DFT results

Crystal, Case, Method, Remark, BE(Zr 3d5/2) relative to E_vac of the surface prior to adsorption (single-line experimental calibration) [eV]
"hydroxylated monoclinic ZrO2(001), with 7.5 bridging OH per nm²", "surface Zr atom (bonded to 6 O, and to N of the adsorbate; 1.0 Å below the adsorbate-free surface's top heavy atom) beside the adsorbed product of the step O-H* + Zr(NMe2)4 → O-Zr(NMe2)3* + HNMe2, coverage 0.93 per nm²", r2SCAN ΔSCF on r2SCAN+rVV10 geometries, "its lab check passed, but had no case like this; its calibration, in a metal, may not carry over; the product may have lower forms; less sure for a transition metal in a compound", 186.48